Calculated properties

According to r2SCAN+rVV10, a free-standing (010) film of 6 cation layers cut from polar orthorhombic (Pca21) HfO2 (polar axis c, with 1 × (O replaced by NH) on each face per 26 Å² cell) (remark: not checked against measurements; sensitive to the arrangement of H) has an unsigned vacuum potential jump ΔV_vac between opposite faces of 0.00 eV and a shift in bulk-based ionization potential from the bare-slab value (averaged over both surfaces) of -0.84 eV.
At the r2SCAN on r2SCAN+rVV10 geometries level, a freestanding (1̄11)-oriented monoclinic ZrO₂ (P21/c) thin film with a thickness of 2 cation layers (H₂O adsorbed on both faces, 4 per 44 Å² on each) (remark: not checked against measurements; some molecules are loosely bound and turn easily; sensitive to the arrangement of H) shows an unsigned vacuum potential jump ΔV_vac between opposite faces of 0.00 eV.
According to PBEsol on r2SCAN+rVV10 geometries, a vacuum-separated Hf₀.₅Zr₀.₅O₂ (110) slab containing 6 cation planes and constructed from the tetragonal structure (space group P42/nmc) (indices in the a, b, c = 3.6, 3.6, 5.2 Å setting, Hf/Zr alternating plane by plane, after adsorption of 2 HCl per side per 26 Å² cell) (remark: not checked against measurements; it may have no barrier to the lower form; sensitive to the arrangement of H; only metastable) has an unsigned vacuum potential jump ΔV_vac between opposite faces of 0.01 eV.
According to LDA on r2SCAN+rVV10 geometries, anatase TiO₂ (112) (bulk I41/amd, free-standing slab, 6 cation layers) (each face with 1 O exchanged for NH per 29 Å²) (remark: not checked against measurements; sensitive to the arrangement of H) has an unsigned vacuum potential jump ΔV_vac between opposite faces of 0.01 eV.